At the MVS level, the (100) surface plane of tetragonal TaCoNi [I4mm] (film 7.8 angstroms in thickness) shows a calculated band gap E<sub>g</sub> of 0.00 eV. At the GGA-PBEsol level, the (110) surface plane of monoclinic Sr<sub>3</sub>Zn<sub>2</sub>Sn<sub>4</sub> [C2/m] (film 8.7 angstroms in thickness) shows a DOS near E<sub>F</sub> (about ±0.2 eV) of 0.511 states/eV per atom.